Calculated properties

Q: What does r2SCAN give for an O atom (bonded to 1 In and 2 Ga; 2.80 Å from the defect) at an O vacancy with one H 4.3 Å away (charge -1; as H on metal; the missing O was bonded to 1 In and 2 Ga; the metals nearest to the vacant site are Ga at 1.6 Å, Ga at 1.7 Å, In at 1.8 Å, Ga at 2.7 Å and Ga at 4.2 Å) in a-InGaO (In:Ga = 1:1) (remark: not checked against measurements; a learned potential made the glass; metals trap two of the electrons, and in HSE06 such forms are almost never as stable as charge +1; without the cell's charged background, about 0.2 eV higher per unit of positive charge; with the core hole its sign may differ)?
A: The initial-state O 1s core-level binding energy shift relative to the O average in the defect-free film is -0.41 eV and the initial-state chemical shift of the O 1s XPS binding energy from the same atom's defect-free value is -0.02 eV.

Q: What does r²SCAN with HSE06 band edges give for a Fe_Zn center in cubic ordered Mg₀.₂₅Zn₀.₇₅Se in P4̄3m, #215 (ordered compound, μi set to the pure elements) (remark: not checked against measurements)?
A: The defect formation enthalpy with the Fermi energy at midgap is 1.16 eV and the most stable charge state with the Fermi level at midgap is 0.00 e.

Task: estimate the HSE06 result for a Ge vacancy near the interface of SiO2 on Ge(001) (7.7 Å into the Ge from interface 1, at a site bonded to 4 Ge) (remark: one site in one model; one charge is only metastable; not converged with the cell's size; this method missed its lab check).
Answer: defect level (0/-1) above EV of a-SiO₂ 3.37 eV, energy from the 0/-1 transition level up to the amorphous SiO₂ CBM 4.10 eV, E(-3/-4) − EV, with EV of Ge 0.95 eV, trap depth below the Ge conduction band, -3/-4 transition -0.28 eV, defect level (-3/-4) above EV of a-SiO₂ 4.35 eV and energy from the -3/-4 transition level up to the amorphous SiO₂ CBM 3.12 eV

Task: estimate the ωB97X-D3(BJ) (ωB97X-V for some structures) result for the product complex of the gas-phase protonolysis Co(CH₂CHCH₂)(CO)₃ + (CH₃)₃CNH₂ → Co((CH₃)₃CNH)(CO)₃ + CH₃CHCH₂ (2S+1 = 1).
Answer: entropy with respect to the infinitely separated reactants (298 K, 1 bar) -178.6 J/(mol K)

Task: estimate the r2SCAN result for an O atom (bonded to 4 In; 3.18 Å from the defect) at an O vacancy holding one H (charge +1; as H on metal; the missing O was bonded to 3 In; nearest metals In at 2.2 Å, In at 2.5 Å, In at 2.6 Å, In at 2.8 Å and Ga at 3.0 Å) in a-InGaO (In:Ga = 3:1) (remark: such values missed their lab check; a learned potential made the glass).
Answer: NQCC C_Q for ¹⁷O 3.94 MHz and EFG tensor asymmetry 0.41

Q: What does r²SCAN+rVV10 give for the band of the umbrella of CH3 bonded to N (3 modes per cell) at the reacting site after the step SiMe2(NMe2)2 → SiMe2(NMe2)* + NMe2* on adsorbate-free α-Al₂O₃(0001) (cell covering 1.4 square nanometres) (remark: other bonds also changed, which the equation doesn't show; the product may have lower forms)?
A: The assigned motion's contribution to the vibrational band is 76 %.

Q: What does r²SCAN+rVV10 on rev-vdW-DF2 geometries give for an ordered monolayer of the aminosilane C10H12F5NSi (O-H* + R-SiMe2(NMe2) → O-SiMe2R* + HNMe2, R = pentafluorophenyl) on 4H-SiC(0001) slab whose top Si atoms each carry one OH (coverage 2.44 molecules nm⁻², 1 per surface cell) (remark: this kind of calculation missed its lab check; on the hexagonally stacked one of this polytype's two terraces; such changes were mostly too negative; the uncoated slab has two close forms, which differ in work function)?
A: The work function shift ΔΦ on coating (vacuum-level step, excluding band bending) is 0.80 eV.

Task: estimate the TASK on r²SCAN geometries result for MgZnO₂:Cl (Pmc2₁, No. 26) with Cl substituting for 1.56% of the O (6.6×10²⁰ cm⁻³) (ordered alloy, periodic array of neutral dopants, site beside 2 Mg and 2 Zn, at the undoped r2SCAN lattice, site symmetry m, no spin-orbit coupling) (remark: not checked against measurements; another form is close in energy, and other methods may prefer it).
Answer: EF − EC (undoped host with the same number of electrons in jellium) 0.691 eV

Q: What does r2SCAN give for an O atom (bonded to 2 In and 1 Ga; 2.52 Å from the defect) at an O vacancy with one H 3.9 Å away (charge -1; as H on metal; the missing O was bonded to 2 In and 1 Zn; the metals nearest to the vacant site are Ga at 1.1 Å, Zn at 1.8 Å, Zn at 2.0 Å, In at 3.3 Å and Zn at 3.4 Å) in amorphous 3:1:1 indium-gallium-zinc oxide (remark: not checked against measurements; a learned potential made the glass; it may ionize in a larger cell; metals trap two of the electrons, and in HSE06 such forms are almost never as stable as charge +1; without the cell's charged background, about 0.2 eV higher per unit of positive charge; with the core hole its sign may differ)?
A: The initial-state O 1s core-level binding energy shift relative to the O average in the defect-free film is -0.04 eV and the initial-state chemical shift of the O 1s XPS binding energy from the same atom's defect-free value is -0.01 eV.

Task: estimate the transition-state theory on rev-vdW-DF2 with r²SCAN+rVV10's prefactor result for an individual silver adatom on the surface of monolayer 1T-HfSe₂ (remark: the same calculation in r2SCAN+rVV10 missed its lab check on barriers).
Answer: surface-diffusion hop rate per path, lowest-barrier direction, 25 °C 4.1e+08 s⁻¹, surface-diffusion hop rate per path, lowest-barrier direction, 100 °C 2.2e+09 s⁻¹, surface-diffusion hop rate per path, lowest-barrier direction, 250 °C 1.5e+10 s⁻¹ and surface-diffusion hop rate per path, lowest-barrier direction, 400 °C 4.2e+10 s⁻¹

Task: estimate the RPBE//rev-vdW-DF2 result for the reaction Ti(N(CH3)2)2Cl2* → Ti(N(CH3)2)Cl2* + N(CH3)2* on Si-terminated C54-TiSi2(111) precovered with 8.8 Cl per nm² (1.36 nm² cell) (remark: the surface itself rearranges; counts from the reactant's rearranged layer; the top may be too high, as its layer is in a higher form than the reactant's; the search may have missed a lower arrangement of the layer; may include a further rebuilding of the surface; DFT didn't follow the whole path).
Answer: Ea,app (from the gas-phase reactant) 6.87 eV

Task: estimate the PBEsol result for the band of the bend of OH bonded to Si (the lower in wavenumber of 2 such; one mode per cell) at the reacting site after the step Ge-O-H* + Hf(NMe2)4 → Ge-O-Hf(NMe2)3* + HNMe2 (earlier: GeCl4 binds at O-H and loses Cl as HCl, then H2O replaces the grafted group's Cl with OH, releasing HCl (three times)) on α-cristobalite SiO₂(101) surface with 4.9 single silanol groups per nm² (cell covering 1.6 square nanometres) (remark: not checked against measurements; the product may have lower forms).
Answer: IR intensity per cell with the field normal to the surface 1.9 km/mol